First-principles data

Cu2SnP2 (P-3m1, #164), (10-11)-oriented surface, thickness t = 5.9 Å / DFT-PBEsol / computed bandgap energy 0.00 eV
Nb3Ni2 (I4/mmm) / DFT-PBEsol / volume 14.8 Å^3/atom